{"formula": "cyclo[C(CH2CH3)(SiCl)CHCHCHCH]* → EtCp* + SiCl* on Ni/Si-terminated NiSi(111)", "xc": "rev-vdW-DF2", "remark": "this method missed its lab check; the surface itself rearranges", "forward activation barrier from the adsorbed reactant [eV]": 0.65}
{"formula": "reaction MoCp(CO)* → Mo(CO)* + (Cp)* on Mo(110)", "xc": "optB88-vdW//rev-vdW-DF2", "remark": "the same calculation in rev-vdW-DF2 missed its lab check; close to its periodic image, so may depend on the cell's size", "forward activation barrier from the adsorbed reactant [eV]": 0.94}
{"formula": "CH3CH2CH2* → CH3CHCH2* + H* on the Si-terminated tetragonal WSi2(112) surface", "xc": "optB88-vdW//rev-vdW-DF2", "remark": "the same calculation in rev-vdW-DF2 missed its lab check; the barrier may be too low, as DFT didn't follow the whole path", "forward activation barrier from the adsorbed reactant [eV]": 1.78}
{"formula": "reaction NH* → H* + N* on Mo/N-terminated β-Mo2N(001)", "xc": "optB88-vdW//rev-vdW-DF2", "remark": "the same calculation in rev-vdW-DF2 missed its lab check", "forward activation barrier from the adsorbed reactant [eV]": 1.12}